A Cl atom occupying a S lattice site (Cl_S) in Ba3S5Ti in I4/mcm (Wyck. 4c, x/a = 0, y/b = 0, z/c = 0) was studied in DD-RSH-CAM, where its transition level above valence band (+1/0) equals 2.62 eV and its transition level below conduction band (+1/0) equals 0.10 eV. A Ge-site vacancy (V_Ge) in GeInSe in R-3m was studied in HSE06, where its transition level above valence band (0/-1) equals 0.26 eV, its transition level below conduction band (0/-1) equals 0.49 eV, its transition level above valence band (-1/-2) equals 0.51 eV and its transition level below conduction band (-1/-2) equals 0.24 eV. Within r2SCAN+rVV10 with HSE06 band edges, a Mg atom occupying an Al lattice site (Mg_Al) in AgAlSeTe in I2_12_12_1 is found to have a transition level above valence band (0/-1) of 0.10 eV and a transition level below conduction band (0/-1) of 1.97 eV. A Mg atom occupying a Cu lattice site (Mg_Cu) in AgCdCuSiTe4 in I-4 was studied in HSE06, where its transition level above valence band (+1/0) equals 1.15 eV and its transition level below conduction band (+1/0) equals 0.01 eV. A S antisite on the B site (S_B) in ordered CuBSe0.5S1.5 in C2 was studied in r2SCAN with HSE06 band edges (remark: further charges may be stable), where its transition level above valence band (-1/-2) equals 1.76 eV, its transition level below conduction band (-1/-2) equals 0.81 eV, its transition level above valence band (-2/-3) equals 2.27 eV and its transition level below conduction band (-2/-3) equals 0.30 eV. A K atom occupying a Ba lattice site (K_Ba) in B2BaO6Zr in R-3 was studied in r2SCAN with HSE06 band edges (remark: further charges may be stable), where its transition level above valence band (0/-1) equals 1.18 eV and its transition level below conduction band (0/-1) equals 4.88 eV. Within HSE06, Br on S's site in BiCdS2Br in C2/m (site 4i at 0.08 0 0.76) is found to have a transition level above valence band (+1/-1) of 2.38 eV and a transition level below conduction band (+1/-1) of 0.20 eV. Within r2SCAN+rVV10 with HSE06 band edges, a F atom occupying a Te lattice site (F_Te) in ordered CdTe0.25Se0.5S0.25 in I-42m (remark: further charges may be stable) is found to have a transition level above valence band (+1/-1) of 1.49 eV and a transition level below conduction band (+1/-1) of 0.07 eV. Within r2SCAN with HSE06 band edges, interstitial H (H_i) in DyPS4 in I4_1/acd (remark: 4f levels left out) is found to have a transition level above valence band (+1/-1) of 2.16 eV and a transition level below conduction band (+1/-1) of 1.05 eV. Within r2SCAN+rVV10 with HSE06 band edges, a H-site vacancy (V_H) in C10H6N2O4 in P-1 (Wyckoff position 2i (0.07, 0.11, 0.45)) is found to have a transition level above valence band (+1/0) of 0.75 eV, a transition level below conduction band (+1/0) of 2.09 eV, a transition level above valence band (0/-1) of 2.42 eV and a transition level below conduction band (0/-1) of 0.42 eV. Within r2SCAN, Hf on Al's site next to Zr on Al's site in alpha-Al2O3 in R-3c (remark: some electrons of Hf_Al–Zr_Al(-3) may be the host's own) is found to have a transition level above valence band (-2/-3) of 7.28 eV. Interstitial F (F_i) in F4Zr in P2_1/c was studied in HSE06, where its transition level above valence band (+1/0) equals 1.39 eV, its transition level below conduction band (+1/0) equals 6.45 eV, its transition level above valence band (0/-1) equals 2.39 eV and its transition level below conduction band (0/-1) equals 5.45 eV. Within HSE06, a Se-site vacancy (V_Se) in AgIn2PSe2 in I-4m2 is found to have a transition level above valence band (+2/0) of 0.27 eV and a transition level below conduction band (+2/0) of 0.59 eV. Interstitial Se (Se_i) in CaMgSe2 in R-3m was studied in r2SCAN with HSE06 band edges, where its transition level above valence band (+2/+1) equals 0.34 eV, its transition level below conduction band (+2/+1) equals 3.03 eV, its transition level above valence band (+1/0) equals 0.54 eV, its transition level below conduction band (+1/0) equals 2.83 eV, its transition level above valence band (-1/-2) equals 3.08 eV and its transition level below conduction band (-1/-2) equals 0.28 eV. Hf on Nd's site in Nd(SO4)(OH) in P21/c was studied in r2SCAN with HSE06 band edges (remark: 4f levels left out), where its transition level above valence band (+1/-1) equals 5.21 eV and its transition level below conduction band (+1/-1) equals 2.18 eV. Within r2SCAN with HSE06 band edges, Cu on Cd's site in Cu2CdGeSe4 in Pmn21 is found to have a transition level above valence band (0/-1) of 0.05 eV and a transition level below conduction band (0/-1) of 0.89 eV. Within DD-RSH-CAM, a H-site vacancy (V_H) in C2H9BKN in P2_1/c (Wyckoff position 4e at (0.1, 0.54, 0.23)) (remark: further charges may be stable) is found to have a transition level above valence band (+1/0) of 4.24 eV, a transition level below conduction band (+1/0) of 3.27 eV, a transition level above valence band (0/-1) of 6.29 eV and a transition level below conduction band (0/-1) of 1.22 eV. Within r2SCAN+rVV10 with HSE06 band edges, Sb on Se's site in BaSe2 in C2/c is found to have a transition level above valence band (+1/-1) of 0.73 eV and a transition level below conduction band (+1/-1) of 0.91 eV. Within DD-RSH-CAM, interstitial H (H_i) in orthorhombic La2O5Ti is found to have a transition level above valence band (+1/-1) of 4.37 eV and a transition level below conduction band (+1/-1) of 2.40 eV. Within r2SCAN+rVV10 with HSE06 band edges, a Zn atom occupying an In lattice site (Zn_In) in wurtzite InSb is found to have a transition level above valence band (0/-1) of 0.03 eV and a transition level below conduction band (0/-1) of 0.34 eV. Measurements on InSb (F-43m) find a defect level above the valence band of 0.0091 eV (for Zn, acceptor) and a defect level above the valence band of 9.1 meV (for Zn, acceptor, In site, far-infrared absorption). Within HSE06, Mg vacancy in Mg2SiO4 in P-3m1 (site 3f at 0.5 0 0.5) is found to have a transition level above valence band (-1/-2) of 1.84 eV and a transition level below conduction band (-1/-2) of 4.83 eV. Within r2SCAN with HSE06 band edges, a Zr atom occupying a Tm lattice site (Zr_Tm) in O2RbTm in R-3m (remark: further charges may be stable; 4f levels left out) is found to have a transition level above valence band (+1/0) of 4.51 eV and a transition level below conduction band (+1/0) of 0.65 eV. A S-site vacancy (V_S) in Rb2S4SrTh in P2/m (lattice site 2m, reduced coordinates (0.26, 0, 0.7)) was studied in DD-RSH-CAM (remark: further charges may be stable), where its transition level above valence band (+2/+1) equals 2.62 eV, its transition level below conduction band (+2/+1) equals 1.42 eV, its transition level above valence band (+1/0) equals 3.73 eV and its transition level below conduction band (+1/0) equals 0.31 eV. A Li atom occupying a Sr lattice site (Li_Sr) in GaNbO6Sr2 in I4/m was studied in r2SCAN with HSE06 band edges (remark: further charges may be stable), where its transition level above valence band (0/-1) equals 0.68 eV and its transition level below conduction band (0/-1) equals 4.28 eV.